Calculated properties

With r2SCAN+rVV10, we obtain for CdInSeI [R3m] a net magnetic moment of 0.00 μB/atom. With r2SCAN with the gap of HSE06, with independent particles, we obtain for YIrH6 [P3221] a film's extinction coefficient k at 193 nm of 1.47 and a film's refractive index n at 193 nm of 2.39. With G0W0 from r2SCAN (with r2SCAN's spin-orbit coupling added), we obtain for MgGeTeO6 [P312] a calculated least direct gap by G0W0 with spin-orbit coupling of 5.74 eV and a calculated excess of the least direct gap over the band gap by G0W0 with spin-orbit coupling of 0.10 eV. With DFT-r2SCAN, we obtain for AlCrP2O2N4 [Cm] a formation energy of -1.38 eV/atom. Calculations on BaSi(PO4)2 [C2/m] with DFT-HSE06 yield a calculated least direct gap of 7.47 eV. With DFT-HSE06, we obtain for ZnBeO2 [I-42d] a net magnetic moment of 0.00 μB/atom. With optB86b-vdW, we obtain for zinc-blende CuCl [F-43m] a formation energy of -0.51 eV/atom. Measurements on it find a formation enthalpy of -137.2 kJ/mol, or -0.711 eV/atom. Calculations on the (11-22) surface plane of ReB3 [P63/mmc] with DFT-r2SCAN yield a work function of 5.23 eV. With DFT-r2SCAN, we obtain for HfZrC2 [R-3m] a phonon-limited resistivity at 300 K along the best direction in r2SCAN of 15.37 μΩ cm, a ratio of the highest to the lowest resistivity by direction in r2SCAN of 1.01, a phonon-limited resistivity at 77 K by Ziman's formula in r2SCAN of 0.95 μΩ cm, a rise of the phonon-limited resistivity with temperature at 300 K of 0.507 % per K, a Drude lifetime of the electrons at 300 K in r2SCAN of 26.6 fs and a plasma energy in r2SCAN of 3.45 eV. With DFT-r2SCAN, we obtain for Ca6FeN5 [Pnma] a formation energy of -0.95 eV/atom. With Boltzmann equation in PET-OMat, on a structure that the potential relaxed and DFT didn't, we obtain for ordered LiHf0.5Ti0.5IrGe0.5Si0.5 [R3m] (temperature: 300) a share of the lattice thermal conductivity that is tunnelling between modes at 300 K by the Boltzmann equation in a learned potential of 1.70 %, a share of the heat-carrying phonons' scattering that is by four-phonon collisions at 300 K by the Boltzmann equation in a learned potential of 4.8 %, a free path beyond which half of the heat is carried at 300 K by the Boltzmann equation in a learned potential of 55.0 nm, a lattice thermal conductivity along a at 300 K by the Boltzmann equation in a learned potential of 9.51 W/(m K), a lattice thermal conductivity along b at 300 K by the Boltzmann equation in a learned potential of 9.51 W/(m K) and a lattice thermal conductivity along c at 300 K by the Boltzmann equation in a learned potential of 7.50 W/(m K). Calculations on ordered CdTe0.5S0.5 [I-42d] with DFT-r2SCAN yield a volume of 29.9 Å³/atom. Calculations on Sr3W2O9 [C2] with r2SCANh yield a calculated band gap of 4.08 eV. Calculations on CaTaN2 [R-3m] with DFT-r2SCAN yield a root-mean-square Fermi velocity of 6.68 10⁵ m/s, a plasma frequency along a of 6.01 eV, a plasma frequency along b of 6.01 eV and a plasma frequency along c of 3.95 eV. With r2SCAN+rVV10, we obtain for the (011) surface plane of KZnInSbAs [Pnma] a surface energy of 0.54 J/m2. Calculations on TaVO5 [Pnma] with r2SCAN+U+rVV10 yield a bulk modulus of 58 GPa. Calculations on RuRh3In4 [P4/mmm] (spin-orbit: if heavy) with DFT-r2SCAN yield a resistivity at 300 K of a square wire 8 nm wide in r2SCAN, with any correction for spin-orbit coupling of 36.4 μΩ cm. With DFT-r2SCAN, we obtain for KFeS2 [C2/c] a bulk modulus of 31 GPa. With linear response in r2SCAN, we obtain for Sc3ZnO [Pm-3m] (spin-orbit: if heavy) an electron-phonon coupling λ of 0.20. Calculations on gadolinium orthoferrite (GdFeO3) with DFT-r2SCAN (remark: the magnetic order is undecided) yield a net magnetic moment of 0.00 μB/atom. Experimentally, it has a saturation moment per atom of 0.0098 μB (orthoferrite, in a saturating field, weak ferromagnetic moment of canted antiferromagnet). With DFT-r2SCAN, we obtain for LiAl5S8 [P-4] a bulk modulus of 47 GPa. Calculations on HgAsP3 [P3m1] with r2SCAN+rVV10 yield a net magnetic moment of 0.00 μB/atom. Calculations on CaInF3 [R3m] with DFT-r2SCAN yield a volume of 17.6 Å³/atom. Calculations on BiSiSe3 [R-3] with Meep, on r2SCAN with the gap of HSE06 yield a wire-grid extinction ratio at 365 nm of 47.8 dB and a wire-grid transmittance at 365 nm of 55 %. With r2SCAN+rVV10, we obtain for Cu4S5 [I-42m] a density of 4.98 g/cm³, an energy above competing phases of 148 meV/atom, a cohesive energy of 3.66 eV/atom and a states at Fermi level of 0.71 per eV per atom. Calculations on Ta2ReAu3 [P4/mmm] with DFT-r2SCAN yield a net magnetic moment of 0.00 μB/atom. With DFT-r2SCAN, we obtain for Al7BN8 [P3m1] a formation energy of -1.48 eV/atom. With r2SCAN+rVV10, we obtain for RbCu2VTe4 [Ama2] a density of 5.43 g/cm³, an energy above competing phases of 13 meV/atom and a cohesive energy of 3.51 eV/atom. Calculations on the (001) surface plane of YTcRu [Cmcm] with DFT-r2SCAN yield a work function of 2.65 eV. Calculations on the (20-3) surface plane of Te3Se [C2/m] with r2SCAN+rVV10 yield a work function of 5.01 eV. With DFT-r2SCAN, we obtain for the (100) surface plane of Rb2Cu2TiS4 [P42/mcm] a surface energy of 0.46 J/m2. With r2SCAN+rVV10, we obtain for Sr6Nb7O21 [R-3] a net magnetic moment of 0.00 μB/atom.